## ScInGaN3 [No. 156], -2.4% biaxial strain in the (10-10) plane, other dimensions held
GGA-PBE results
remark: doubtful
direction-averaged hole mass m_h (harmonic mean): 0.661 m₀

## rock-salt SnS [No. 225]
PET-MAD-S 1.6 (machine-learned potential) results
remark: doubtful: it includes the strain energy of another functional's geometry
formation enthalpy: -0.42 eV/atom
lab value: SnS (Pnma): formation enthalpy = -100 kJ/mol (298 K)

## CrPtS4 [No. 10]
DFT-LDA results
magnetization M: 0.40 Bohr magnetons per atom

## cubic Li3Bi
optB88-vdW results
remark: without LO-TO splitting
maximum zone-center phonon frequency (no LO-TO splitting): 312 cm⁻¹